AlClF4 [P21/c], (100) surface
functional: DFT-r2SCAN
surface energy γ: 0.31 J m-2

B3 K1 N6 Pb4(111) [Im-3m]
functional: DFT-r2SCAN
surface energy γ: 0.05 J m-2

B3 Ni2 Pd16(001) [C2/m]
functional: DFT-r2SCAN
surface energy γ: 1.38 J m-2

Ni5 Si1(001) [Cmmm]
functional: DFT-r2SCAN
surface energy γ: 2.47 J m-2

Hf1 N1(10-10) [P63/mmc]
functional: DFT-r2SCAN
surface energy γ: 2.05 J m-2

dolomite-type SrMg(CO3)2(10-17)
functional: DFT-r2SCAN
surface energy γ: 0.64 J m-2

As1 Cd3 Cr8 In1 S12 Se3(110) [P1]
functional: DFT-r2SCAN
remark: may be polar
surface energy γ: 0.73 J m-2

Hf2 In1 Mn1(103) [P4/mmm]
functional: DFT-r2SCAN
remark: perhaps lowered by a distortion
surface energy γ: 1.55 J m-2

Mn1 S2(001) [P21/m]
functional: r2SCAN+rVV10
surface energy γ: 0.17 J m-2

Ge2 Li1 Rb3 Si2(001) [Pnma]
functional: DFT-r2SCAN
surface energy γ: 0.24 J m-2

MgMnCo3Ge [P63mc], (20-21) surface
functional: r2SCAN+rVV10
surface energy γ: 2.11 J m-2

InSe [C2/m], (10-1) surface
functional: r2SCAN+rVV10
surface energy γ: 0.35 J m-2

Ba1 C1 I1(0001) [P-3m1]
functional: DFT-r2SCAN
surface energy γ: 0.02 J m-2

K5Ag6TbCu2F32 [P2], (111) surface
functional: DFT-r2SCAN
surface energy γ: 0.29 J m-2

Ba4 F1 Mn2 O11 Sb1 Ta1(010) [Cm]
functional: DFT-r2SCAN
surface energy γ: 1.12 J m-2

S(41-50) [R-3]
functional: r2SCAN+rVV10
surface energy γ: 0.19 J m-2

Cs1 Ge3 K2 Li1 Si1(010) [Pnma]
functional: DFT-r2SCAN
remark: perhaps lowered by a distortion
surface energy γ: 0.32 J m-2

Cs12 O3 P4 S8 Se5(1-11) [P1]
functional: DFT-r2SCAN
surface energy γ: 0.17 J m-2

double perovskite LiNd2OsO6(11-3)
functional: DFT-r2SCAN
surface energy γ: 1.29 J m-2

Ca5 Fe6 O14(110) [Cmc21]
functional: DFT-r2SCAN
surface energy γ: 0.98 J m-2

K5 Te12 Ti6(1-10) [P1]
functional: r2SCAN+rVV10
remark: may be polar
surface energy γ: 0.16 J m-2

KVO3 [Pbcm], (010) surface
functional: r2SCAN+rVV10
surface energy γ: 0.44 J m-2

P3 Sr1(001) [C2/m]
functional: DFT-r2SCAN
surface energy γ: 0.49 J m-2

B4 Mg1 O7(100) [Cmcm]
functional: r2SCAN+rVV10
surface energy γ: 1.18 J m-2

Cu3 O4 V1(101) [I-42m]
functional: DFT-r2SCAN
remark: perhaps lowered by a distortion
surface energy γ: 0.49 J m-2

Cu1 O3 V1(01-15) [R3c]
functional: DFT-r2SCAN
remark: may be polar
surface energy γ: 0.60 J m-2

Pd6 S6 Se2 V1(10-11) [R3]
functional: DFT-r2SCAN
remark: may be polar
surface energy γ: 0.73 J m-2

La2BeGeSiB [P63mc], (10-13) surface
functional: DFT-PBEsol
surface energy γ: 1.38 J m-2

Fe2 Mg1 Ti4(101) [I4/mmm]
functional: DFT-r2SCAN
surface energy γ: 1.71 J m-2

N3 Ta1 Zr1(11-20) [R3c]
functional: DFT-r2SCAN
surface energy γ: 1.77 J m-2

Ga2 Mn3 Pt1(0001) [P-6m2]
functional: DFT-r2SCAN
surface energy γ: 1.21 J m-2

chlormanganokalite (K4MnCl6), (01-11) face
functional: r2SCAN+U+rVV10
remark: perhaps lowered by a distortion
surface energy γ: 0.36 J m-2